Simulation summary

When the palladium nickel telluride PdNiTe4 (space group P2/m) (+6.75% [001]/[010] shear strain) is calculated with N12-SX, the DOS near EF (about ±0.2 eV) is 0.374 states/eV per atom. When intermetallic BaPtIn5 (space group P4/mmm) is calculated with GGA-PBEsol, the DOS near EF (about ±0.2 eV) is 0.380 states/eV per atom, the G_VRH is 32.05 GPa, the Hill-averaged Young's modulus is 80.91 GPa, the elastic tensor component C11 is 112.7 GPa, the elastic tensor component C12 is 29.06 GPa and the elastic tensor component C13 is 34.70 GPa. When ZrAgGa (space group P-6m2) (on the lattice of ZrAgAl) is calculated with LDA (VWN), the DOS near EF (about ±0.2 eV) is 0.704 states/eV per atom and the average vF is 3.677 10⁵ m/s. We ran GGA-PBEsol on LiNbO3-type ZnTiO3 (space group R3c) (-1.5% biaxial strain in the (0001) plane) and found that its minimum optical phonon frequency ω_min at the Γ point (imaginary modes negative) is 129.2 cm^-1, its mean high-frequency relative permittivity is 6.140, its directionally averaged long-wavelength refractive index is 2.478 and its optical birefringence (extraordinary minus ordinary) is -0.109. When InGaTeS5 (space group P1) is calculated with r²SCAN, the static dielectric constant is 14.0. We ran HSE on BN (space group F-43m) and found that its computed E_gap is 5.92 eV. When it is measured, the band gap is 6.4 eV (zincblende, 300 K, indirect). When Si2ClF5 (space group I4mm) is calculated with GGA-PBEsol, the mean high-frequency relative permittivity is 2.128, the directionally averaged long-wavelength refractive index is 1.459 and the optical birefringence (extraordinary minus ordinary) is -0.021. We ran r²SCAN+SOC on Y2PdTe (space group R-3m) and found that its formation enthalpy is -1.19 eV per atom. We ran PET-OMat-S (machine-learned potential) on intermetallic Ta3W2 (space group I4/mmm) and found that its volume is 17.3 Å^3/atom. When ordered HgS0.25Se0.5Te0.25 (space group P-4m2) (in the unit cell of Cd4SSe2Te) is calculated with HSE, the computed E_gap is 0.00 eV. We ran r²SCAN+D4 on ordered In0.2Al0.8P0.6As0.4 (space group Imm2) and found that its formation enthalpy is -0.61 eV per atom. We ran r²SCAN on the strontium palladium antimonide SrPd2Sb (space group R-3m) and found that its resistivity–mean free path product in the basal plane is 11.71 10⁻¹⁶ Ω m² and its c-axis resistivity–mean free path product is 114.5 10⁻¹⁶ Ω m².